Simulation summary

Calculations on KVBrCl<sub>5</sub> (Imm2) with r²SCAN (remark: doubtful: the cell and its end members may not have kept one structure) yield a mixing energy relative to KVCl<sub>6</sub> and KVBr<sub>6</sub> in the F-43m structure of 0.469 meV per atom.

Calculations on KVBr<sub>5</sub>Cl (Imm2) with r²SCANh (remark: doubtful: it includes the strain energy of another functional's geometry) yield a mixing energy relative to KVCl<sub>6</sub> and KVBr<sub>6</sub> in the F-43m structure of -3.286 meV per atom.